Calculated properties

Formula	System	Functional	Remark	Result
amorphous InGaZnO4 with a low mass density of 5.24 g cm⁻³	O vacancy holding one H (charge 0; as H on metal; the missing O was bonded to 2 In and 2 Zn; nearest metals In at 1.8 Å, In at 2.2 Å, Zn at 2.3 Å, Zn at 2.5 Å and Ga at 4.0 Å)	LAK on r2SCAN geometries	not checked against measurements; a learned potential made the glass; this form is never the stable one in HSE06	standard deviation of the whole ESR pattern from In, Ga and H hyperfine splittings 430.6 mT; standard deviation of the whole ESR pattern from In, Ga and H hyperfine splittings (without the nucleus that adds most) 90.5 mT; participation ratio of the spin (as a share of a cell of about 170 atoms) 0.045
amorphous GaZnO_x (Ga/Zn = 1/5)	O vacancy holding one H (charge 0; as H on metal; the missing O was bonded to 1 Ga and 3 Zn; nearest metals Ga at 1.7 Å, Zn at 2.1 Å, Zn at 2.1 Å, Zn at 2.5 Å and Ga at 3.2 Å)	r²SCAN	not checked against measurements; a learned potential made the glass; this form is never the stable one in HSE06	standard deviation of the whole ESR pattern from In, Ga and H hyperfine splittings 86.4 mT; standard deviation of the whole ESR pattern from In, Ga and H hyperfine splittings (without the nucleus that adds most) 1.2 mT; participation ratio of the spin (as a share of a cell of about 150 atoms) 0.039
In-Ga-Zn oxide (amorphous, 2:1:3 metal atomic ratio)	interstitial H (charge 0; as H on metal; nearest metals Zn at 1.6 Å, Zn at 1.7 Å, Zn at 1.9 Å, Zn at 3.2 Å and Zn at 3.2 Å)	r²SCAN	not checked against measurements; a learned potential made the glass; the structure isn't a minimum in HSE06; this form is never the stable one in HSE06	standard deviation of the whole ESR pattern from In, Ga and H hyperfine splittings 12.2 mT; standard deviation of the whole ESR pattern from In, Ga and H hyperfine splittings (without the nucleus that adds most) 9.1 mT; participation ratio of the spin (as a share of a cell of about 160 atoms) 0.074
In-Ga-Zn oxide (amorphous, 1:1:4 metal atomic ratio)	O vacancy holding two H (charge +1; as two H on metals; the missing O was bonded to 1 In and 3 Zn; nearest metals Zn at 1.8 Å, Zn at 1.9 Å, Zn at 2.1 Å, In at 2.6 Å and Ga at 3.2 Å)	HSE06 on r2SCAN geometries	not checked against measurements; a learned potential made the glass; this form is never the stable one in HSE06	standard deviation of the whole ESR pattern from In, Ga and H hyperfine splittings 13.1 mT; standard deviation of the whole ESR pattern from In, Ga and H hyperfine splittings (without the nucleus that adds most) 6.2 mT; participation ratio of the spin (as a share of a cell of about 160 atoms) 0.051
amorphous In-Ga-Zn oxide (In:Ga:Zn = 1:3:2)	O vacancy (charge +1; the missing O was bonded to 2 Ga and 1 Zn; nearest metals Ga at 1.6 Å, Ga at 1.9 Å, Zn at 2.1 Å, Zn at 3.8 Å and Ga at 3.8 Å)	HSE06 on r2SCAN geometries	not checked against measurements; a learned potential made the glass; this form is never the stable one in HSE06	standard deviation of the whole ESR pattern from In, Ga and H hyperfine splittings 51.4 mT; standard deviation of the whole ESR pattern from In, Ga and H hyperfine splittings (without the nucleus that adds most) 24.7 mT; participation ratio of the spin (as a share of a cell of about 170 atoms) 0.042
amorphous GaZnO_x (Ga/Zn = 1/1)	O vacancy holding one H (charge 0; as H on metal; the missing O was bonded to 2 Ga and 1 Zn; nearest metals Zn at 1.9 Å, Ga at 1.9 Å, Ga at 2.3 Å, Zn at 3.3 Å and Ga at 3.3 Å)	HSE06 on r2SCAN geometries	not checked against measurements; a learned potential made the glass; this form is never the stable one in HSE06	standard deviation of the whole ESR pattern from In, Ga and H hyperfine splittings 46.3 mT; standard deviation of the whole ESR pattern from In, Ga and H hyperfine splittings (without the nucleus that adds most) 21.1 mT; participation ratio of the spin (as a share of a cell of about 160 atoms) 0.047
In-Ga-Zn oxide (amorphous, 5:1:6 metal atomic ratio)	O vacancy (charge +1; the missing O was bonded to 1 In, 1 Ga and 2 Zn; nearest metals Zn at 1.8 Å, Zn at 1.8 Å, In at 2.6 Å, Ga at 2.9 Å and Zn at 3.5 Å)	HSE06 on r2SCAN geometries	not checked against measurements; a learned potential made the glass; it may ionize in a larger cell; this form is never the stable one in HSE06	standard deviation of the whole ESR pattern from In, Ga and H hyperfine splittings 16.1 mT; standard deviation of the whole ESR pattern from In, Ga and H hyperfine splittings (without the nucleus that adds most) 14.0 mT; participation ratio of the spin (as a share of a cell of about 160 atoms) 0.060
In-Ga-Zn oxide (amorphous, 1:2:1 metal atomic ratio)	O vacancy holding two H (charge +1; as H2; the missing O was bonded to 2 In, 1 Ga and 1 Zn; nearest metals Zn at 2.3 Å, In at 2.3 Å, In at 2.5 Å, Ga at 2.5 Å and In at 3.3 Å)	LAK on r2SCAN geometries	not checked against measurements; a learned potential made the glass; this form is never the stable one in HSE06	standard deviation of the whole ESR pattern from In, Ga and H hyperfine splittings 140.4 mT; standard deviation of the whole ESR pattern from In, Ga and H hyperfine splittings (without the nucleus that adds most) 39.8 mT; participation ratio of the spin (as a share of a cell of about 170 atoms) 0.073